Computed values

## InNaSi2O6 clinopyroxene, B(Si) center, 1 out of 8
r2SCAN+rVV10 results
net spin moment of the cell: 1 μB
largest spin moment on one atom: 0.595 μB

## yttrium scandium indium nitride YSc3In2N6 (space group Pm, monoclinic), Sn(In) center (site 2 of 2), 1 out of 4
HSE06 results
calculated widest gap near the Fermi level: 2.096 eV
calculated gap between filled and empty levels: 0.000 eV